Compound  Symmetry  Case  Theory  Remark  Result
Mg2Cu  I4/mcm  -  r²SCAN  -  bulk modulus 61 GPa
Mo3Te10V2  No. 12  -  r2SCAN+D4  -  bulk modulus 32 GPa
Al3RuO6  C2  temperature: 300  r²SCAN  -  lattice thermal conductivity along c at 300 K by the Boltzmann equation in r2SCAN 16.84 W/(m K)
Sc5Se5Si  No. 12  -  r2SCAN+rVV10  -  bulk modulus 75 GPa
ordered Mg0.8Cd0.2Te  No. 8  -  HSE06+D3  -  volume 32.3 Å³ per atom
Co8Al  I4/mmm  -  r²SCAN  -  energy of the cheapest swap of two unlike atoms 0.14 eV
Al8NbMo3N16H8  P63/mmc  -  GGA-PBEsol  -  surface energy of the lowest termination of the easiest face 0.05 J/m²; work function of the lowest termination of the easiest face 1.21 eV
Ba5Ge3O  No. 130  -  r2SCAN+rVV10  -  volume 33.0 Å³ per atom
WRe3Fe4P4  Pmc21  -  r²SCAN  -  volume 11.7 Å³ per atom
CaO3Po  No. 33  -  r²SCAN  -  shear modulus 35 GPa; Young's modulus 89 GPa
Pt2Se3Tl  No. 164  -  r²SCAN  -  formation energy -0.53 eV per atom
Al5Cu5GeO12  No. 6  -  r2SCAN+U  -  bulk modulus 98 GPa
FeRh2Tc5  No. 38  -  r²SCAN  -  volume 13.7 Å³ per atom
F4NaTl  No. 123  -  r2SCAN+rVV10  -  bulk modulus 81 GPa
KRh3O6  P-6m2  -  r²SCAN  the magnetic order is undecided  largest atomic moment 0.15 μB; magnetisation 0.06 T; size of the spin polarisation at Fermi level 41 %
GaO8Ti3  No. 71  -  r²SCAN  -  volume 10.4 Å³ per atom